First-principles data

Task: estimate the r2SCAN+D3(BJ) result for Nb5 Pd1 (space group Cmmm) (under biaxial strain of -1% in the (010) plane).
Answer: mean atomic volume 16.9 A^3/atom